| formula | functional | density of states within about 0.2 eV of the Fermi level [states/eV per atom] | shear modulus (Hill average) [GPa] | Young's modulus (Hill average) [GPa] | elastic constant C11 [GPa] | elastic constant C12 [GPa] | elastic constant C44 [GPa] |
|---|---|---|---|---|---|---|---|
| CsCl-type ruthenium monosilicide | GGA-PBEsol | 0.112 | 124.2 | 324.6 | 546.7 | 146.0 | 89.31 |